- Bi₂MgSnO₆ (R3, no. 146), free holes: r²SCAN + spin-orbit coupling maximum PF/τ at 300 K 20 ×10¹⁰ W/(m K² s), maximum PF/τ at 600 K 34 ×10¹⁰ W/(m K² s), maximum PF/τ at 900 K 36 ×10¹⁰ W/(m K² s)
- La₃BeVS₇ (P6₃, no. 173): DFT-r2SCAN La root mean square displacement (1D RMSD) at 298 K 0.097 Å, Be root mean square displacement (1D RMSD) at 298 K 0.103 Å, V root mean square displacement (1D RMSD) at 298 K 0.085 Å, S root mean square displacement (1D RMSD) at 298 K 0.095 Å
- gamma-Li₂BeSiO₄: DFT-r2SCAN (remark: signs depend on the cell's orientation) frequency-doubling coefficient d14 0.10 pm/V
- CaLaAsTe (R3m, no. 160), at 600 K: r²SCAN+rVV10 phonon frequency at 50% of cumulative κ_lat (grain size 100 nm) 61 1/cm, phonon frequency at 90% of cumulative κ_lat (grain size 100 nm) 110 1/cm